Formula  Symmetry  System  Method  Remark  WF [eV]
In2PtIrMg4  P-6m2  (11-20)-oriented surface, film thickness 11.5 Å  LDA  -  4.09
In2Rh3Mg  P-3m1  (10-10)-oriented surface, film thickness 15.5 Å  r²SCAN+D3(BJ)-ATM  -  4.35
Mo2S2SeTe  -  Sb_S defect (site 1 of 2) in a sheet, 1 out of 12  HSE06  doubtful: the k-mesh, or the interpolation on it, may be too coarse  5.15
Hf6PdGa2  P-62m  (10-10) surface, 13.5 Å film  HSE06  -  4.12
WIr  -  (110) film, about 8 Å thick, with Al for the outermost Ir  HSE06  -  4.17
Ga2Au8Sb  C2/m  (110)-oriented surface, film thickness 11.2 Å  PBEsol  doubtful: the cells may differ in a second way, such as a distortion that only some of them made, so their differences needn't come from the stated change  4.75
Zr3N  R-3c  (11-20) surface, 14.0 Å film  r²SCAN+D3(BJ)-ATM  -  3.07
Cu3Pt  R-3m  (11-20)-oriented surface, film thickness 5.3 Å  r2SCAN  -  4.64
AlV2N  R-3m  (11-20)-oriented surface, film thickness 7.1 Å  PBEsol  -  3.94
Co2TiSi  -  thin film exposing the (110) face, slab thickness of about 8 Å  SOGGA  -  4.37
NbNi2  P63/mmc  (10-10) surface, 12.3 Å film  BEEF-vdW  -  4.43
Al4NiLaGe2  R-3m  (10-10)-oriented surface, film thickness 5.9 Å  r2SCAN  -  4.08